Simulation summary

Q: What does r2SCAN+rVV10 give for TiO$_{2}$-terminated tetragonal SrTiO$_{3}$(001), initially bare, with 0.8 O per nm² each replaced by 2 Cl (1.21 nm² cell) (remark: from a provisional projection)?
A: The mean ICOHP of the intact back bonds to O before the modification (surface Ti bonded to 1 Cl of the added atoms) is -4.86 eV and the mean ICOHP of the intact back bonds to O after the modification (surface Ti bonded to 1 Cl of the added atoms) is -4.90 eV.